First-principles data

formula, space group, method, bulk modulus [GPa]
C2H6BiN9OS, No. 2, r2SCAN+rVV10, 24